Simulation summary

third transition state in the aqueous cleavage of the Sn-O bond of Sn(CH3)(OH)2-OSn(OH)2CH3 (a cluster model of a tin-oxo resist) by HF2⁻ with NH4⁺, 3 further explicit waters, etchant at 1 mol/L, its parts already together, a path on which the metal first binds the new group; at this point: 2 H transfers by ωB97M-V/SMD//B3LYP-D4 => Sn-O Wiberg bond order (bond to the leaving group) 0.33, intrinsic atomic orbital charge on the central Sn 1.88 e, intrinsic atomic orbital charge on the leaving O -0.90 e
a free-standing (011) film of 3 cation layers cut from polar orthorhombic (Pmn21) HfO2, indexed on a 3.4 × 5.1 × 3.8 Å cell, bare, faces named by its polarization as cut by PBEsol on r²SCAN+rVV10 geometries (remark: not checked against measurements) => energy of the crystal that it was cut from relative to the bulk monoclinic (P21/c) phase 115.1 meV per cation
Pt(CH3)2(CO)* decomposition to Pt(CH3)2* + CO* on an Si-terminated PtSi(011) slab with axes labelled so that b < a < c by RPBE//rev-vdW-DF2 => activation barrier from the adsorbed reactant 0.37 eV
Ta (space group Im-3m), in biaxial tension in (110), equal strains in the plane, free along its normal by r2SCAN (remark: past the first instability in r2SCAN) => strain normal to the plane (at 8% biaxial strain) -9.1 %, strain normal to the plane (at 10% biaxial strain) -11.2 %, strain normal to the plane (at 12% biaxial strain) -13.5 %, strain normal to the plane (at 14% biaxial strain) -16.1 %
one adsorbed Rh atom on an Mo(100) substrate by RPBE (remark: the same calculation in r2SCAN+rVV10 missed its lab check on metal adatoms) => adsorption energy from the free atom (negative if bound) -5.511 eV
2H-MoS2 (space group P63/mmc), interstitial As by DD-RSH-CAM => distance from the As atom to its nearest neighbour, S (charge +3) 2.46 Å, distance from the As atom to its nearest neighbour, S (charge +2) 2.46 Å, distance from the As atom to its nearest neighbour, S (charge +1) 2.47 Å, distance from the As atom to its nearest neighbour, S (charge -1) 2.05 Å
an O vacancy in amorphous Ga-Zn oxide (Ga:Zn = 1:5), 150-atom sample no. 6 by HSE06 + transition-state theory with r²SCAN prefactors (remark: a learned potential made the glass; not checked against measurements; corrected for the glass's own relaxation) => activation energy of the defect's diffusivity (charge +2, 100 to 400 °C) 1.27 eV, log10 of the diffusivity's Arrhenius prefactor in cm²/s (charge +2, 100 to 400 °C) -1.6
Zn in place of one Si atom in the top plane of the Mo/Si-terminated tetragonal MoSi2(110) surface by rev-vdW-DF2 (remark: this method missed its lab check on pure metals) => substitution energy (Zn taken from solid Zn, Si returned to solid Si) 0.24 eV, segregation energy (from the like site 4.5 Å deep, negative if this site is favored) -0.94 eV